r²SCAN+rVV10 run on SiH(NMe2)3 adsorbed on bare wurtzite ZnO(10-10), coverage 0.75 per nm², reacted: split into SiC6H18N3 (on O and Zn) and H (on Zn), 1 Si-H bond opened (remark: not checked against measurements; other products may be lower) finished: adsorption energy of the reacted state relative to the gas-phase molecule (negative if exothermic) = -2.87 eV
ωB97M-V//r²SCAN+rVV10 run on Pt(MeCp)Me3 adsorbed on bare β-Si3N4(0001), coverage 0.67 per nm², reacted: split into PtC9H15 (on N and Si) and H (on N), 3 Pt-C and 1 C-H bonds opened (remark: not checked against measurements; the surface is metastable, as it has a lower form; other products may be lower) finished: adsorption energy of the reacted state relative to the gas-phase molecule (negative if exothermic) = -7.48 eV